Simulation summary

Formula & Case & Theory & Remark & Segregation energy ΔE$_{seg}$ from a bulk Mo substitutional site (negative if bound) [eV] \\
\hline
Pt at the Σ17 (530)[001] STGB in bcc Mo & on the Mo site under the strongest compression, 1 solute/0.87 nm² & r2SCAN & this method missed its lab check & -0.95 \\